Computed values

Task: estimate the rev-vdW-DF2//r2SCAN+rVV10 result for the etch step (*O)3SiCl + HF(g) + NH3(g) → (*O)2SiClF + *OH + NH3(g) (HF breaking the Si-O back bond, with NH3 as the proton's relay) on low-cristobalite SiO2(101) surface with 4.9 Cl per 100 Å² (A_cell = 1.63 nm²) (remark: not checked against measurements; a better way to the gas may need less).
Answer: desorption energy E_des of the volatile product 0.63 eV

Task: estimate the r2SCAN+rVV10 result for the etch step (*Si)SiCl3 + Br(g) → *Si• + SiBrCl3(g) (Br• breaking the last Si-Si back bond; once the site has reacted with 2 Cl2) on silicon (100)-(2×1) with a single chlorine on each dimer atom (1.18 nm² slab cell) (remark: not checked against measurements; includes the strain of a crowded layer; its electronic state is in doubt).
Answer: desorption energy of the product molecule 0.32 eV